P₈S₁₉ (space group R3), element: S by r²SCAN+D4 → electric field gradient Vzz at the S site -25.40 10²¹ V/m², sulfur quadrupole asymmetry parameter 0.65, quadrupole coupling of ³³S 42.63 MHz, quadrupole resonance frequency of ³³S 23.04 MHz